Simulation summary

Task: estimate the HISS result for the complex formed by an oxygen vacancy defect and fluorine replacing oxygen (Vac_O–F_O) in low quartz (silica) (net spin moment: 1 μB for charge +2, 0 μB for charge +1, metastable defect configuration for charge +1) (remark: one charge is never the lowest (negative U); the pair isn't bound at some charges; such values missed their lab check).
Answer: PL FWHM (0 K, electron capture, initial charge +2) 0.70 eV and luminescence band width at 0 K for capture of a hole by the defect with charge +1 0.62 eV

Q: What does binary-encounter-Bethe (BEB) theory on G0W0 levels//ωB97X-D3(BJ) give for gaseous FeMe2 (name: dimethyliron) (remark: not checked against measurements)?
A: The electron-impact ionisation rate coefficient for Maxwellian electrons at kT = 2 eV is 3.5e-16 m³/s, the electron-impact ionisation rate coefficient for Maxwellian electrons at kT = 3 eV is 2.6e-15 m³/s, the electron-impact ionisation rate coefficient for Maxwellian electrons at kT = 5 eV is 1.6e-14 m³/s and the electron-impact ionisation rate coefficient for Maxwellian electrons at kT = 10 eV is 7.7e-14 m³/s.

Task: estimate the r²SCAN+rVV10 result for polar orthorhombic (Pca21) HfO2 with La on 6.25% of the cation sites and compensating vacancies on 1.56% of the O sites (clamped to the polar phase's (111) plane at +3% biaxial strain, in its own lowest orientation, one quasi-random Hf30La2O63 cell).
Answer: average Bader charge of La 2.15 e, average Bader charge of Hf 2.73 e and average Bader charge of O -1.37 e

Q: What does RPBE on r²SCAN geometries give for amorphous Ni50Zr50 with one Ni atom replaced by La (site average) (remark: not checked against measurements; a learned potential made the glass; some hops differ from the host atom's; only 2 sites gave a value; sites were chosen for an easy hop of the host's atom)?
A: The impurity–vacancy binding energy with a neighboring V_Ni (positive values mean attraction) is 0.93 eV.

Task: estimate the HSE06 on r²SCAN geometries result for an O atom (bonded to 2 In and 2 Zn at 1.95 to 2.16 Å) in a-In–Ga–Zn–O with cation ratio In:Ga:Zn = 2:1:3 (defect-free quenched configuration #4) (remark: such values missed their lab check; a learned potential made the glass).
Answer: C_Q(¹⁷O) -2.10 MHz

Task: estimate the r²SCAN+rVV10 result for the reaction O-InCl2* + H2O → O-InCl(OH)* + HCl (co-reactant's ligand exchange; following O-H* + InCl3 → O-InCl2* + HCl; the grafted In is bonded to one O and one OH of the surface) on hydroxylated bixbyite In2O3(111), with 3.4 bridging OH per nm² (1.78 nm² cell) (remark: this method missed its lab check on barriers; a higher saddle may lie on the way; the saddle may be that of another motion).
Answer: activation energy with respect to the adsorbed reactant 1.75 eV, TS energy vs. separated reactants 0.58 eV, reverse activation barrier with an intermediate as starting state 0.15 eV and effective energy barrier including the desorption step (largest climb from any state to any later state) 2.05 eV

Q: What does DD-PBE0 on HSE06 geometries give for gallium on the phosphorus site (Ga_P) in zinc-blende gallium phosphide (charge 0, spin 1, about C3v symmetry, nucleus: Ga with 3 P at 2.33 to 2.36 Å and 1 Ga at 2.50 Å, 2.5 Å from the atom with the most spin, mean of 3 alike) (remark: the ground state is unsure; the isotropic part lacks core polarization)?
A: The Fermi contact term for ⁶⁹Ga is 168 MHz and the Ga-69 dipolar hyperfine constant A_dip (A∥ = A_iso + 2A_dip) is 30.4 MHz.

Task: estimate the r²SCAN+rVV10 result for a free-standing (110)-cut membrane of rutile-structured SnO2 (P42/mnm) comprising 4 cationic layers (4 adsorbed HF per face in a 2×1 cell (43 Å²)) (remark: not checked against measurements).
Answer: avg. bond length of surface F (bound to 1 cation) 1.98 Å, mean net atomic charge from Bader analysis for surface fluorine bound to 1 cation -0.74 e, avg. Bader charge of surface FH (no cation bonds) -0.01 e, ⟨dM–O⟩ for surface μ_3-O 2.06 Å, mean QTAIM charge of surface O with 3 nearest-neighbour cations -1.30 e and average metal–OH bond length of surface μ_2-OH 2.07 Å